Computed values

C22H30N4O6 in P-1 by r²SCAN+rVV10 shifted to the HSE06 gap -> calculated absorption edge offset above Eg 0.06 eV, photon energy at which the direct absorption coefficient reaches 10 μm⁻¹ 2.77 eV, 589 nm absorption coefficient due to k-conserving transitions 0.00 per μm, ideal solar cell efficiency for a 0.5 μm thick absorber with direct absorption only 6.5 %
ZnScRhO4 in Imma, no. 74 by r²SCAN shifted to the HSE06 gap -> calculated absorption edge offset above Eg 0.82 eV, photon energy at which the direct absorption coefficient reaches 10 μm⁻¹ 3.80 eV, 589 nm absorption coefficient due to k-conserving transitions 0.00 per μm, ideal solar cell efficiency for a 0.5 μm thick absorber with direct absorption only 1.5 %